DFT results

tetragonal Ir3PtGa4 (space group P4/mmm, tetragonal) / PET-OMat-S (machine-learned potential) / lowest zone-center optical phonon frequency (negative if imaginary): 14.76 cm-1
monoclinic Y4PAsBiSb (space group P2/m, monoclinic) / DFT-r2SCAN / average Y-site bond length (6 nearest neighbors): 3.005 Å
hexagonal Au2Al (space group P6_3/mmc, hexagonal) / PET-OMat-S (machine-learned potential) / enthalpy of formation: -0.3 eV per atom; vs experiment: Au2Al (γ): formation enthalpy -104.7 kJ/mol
tetragonal MgMoCu2 (space group P4/mmm, tetragonal) / v2-sregTM / average DOS within approximately ±0.2 eV of the Fermi level: 0.465 states/eV per atom / mean Fermi velocity ⟨vF⟩: 5.400 10⁵ m/s
triclinic Zn2SnSiSb2P2 (space group P1, triclinic) / DFT-PBEsol / enthalpy of formation: -0.1 eV per atom
tetragonal MoCuAl4 (space group I4/mmm, tetragonal) / SCAN / volume: 17 Å^3/atom
isokite (CaMgPO4F) / HSE06+BSE / electron–hole binding energy of the lowest direct excitonic state: 1.034 eV / n(589 nm) with excitonic effects: 1.700; vs experiment: refractive index 1.594 (isokite, at 589 nm, monoclinic)
monoclinic CaAl2O4 (monocalcium aluminate) (space group P2_1/m, monoclinic), +0.8% equibiaxial strain in (001) / rigid-ion Morse (force field) (remark: without LO-TO splitting) / highest phonon wavenumber at q = 0 (without LO–TO splitting): 828 cm-1
tetragonal KCd2AlS4 (space group I-42m, tetragonal) / DFT-r2SCAN / volume: 24 Å^3/atom
tetragonal LaAl2Sb (space group P4/mmm, tetragonal) / DFT-r2SCAN (remark: doubtful) / mean Fermi velocity ⟨vF⟩: 6.481 10⁵ m/s
orthorhombic TaNbGe (space group Fmmm, orthorhombic) / DFT-r2SCAN (remark: without LO-TO splitting) / highest phonon wavenumber at q = 0 (without LO–TO splitting): 303 cm-1
KSnBr3 (space group R3c) / DFT-r2SCAN / enthalpy of formation: -1.4 eV per atom
orthorhombic Sr2CoIrIn4 (space group Amm2, orthorhombic) / DFT (LDA) / average DOS within approximately ±0.4 eV of the Fermi level: 0.685 states/eV per atom / enthalpy of mixing ΔH_mix from the Cmcm end members SrIrIn2 and SrCoIn2: 5.117 meV per atom
tetragonal MnFeCoNi (space group I-4m2, tetragonal) / PBEsol+DMFT / maximum long-time d-shell magnetic moment in the paramagnetic phase: 1.918 μB / maximum instantaneous local moment of a d shell: 2.699 μB / mass enhancement m*/m: 3.066
orthorhombic CdZnO2 (space group Pmc2_1, orthorhombic) / r²SCANh / calculated minimum direct energy gap: 1.247 eV
IrRu7 (space group Fm-3m), on the lattice of IrPt7 / DFT-HSE06 / calculated VBM–CBM gap: 0.0 eV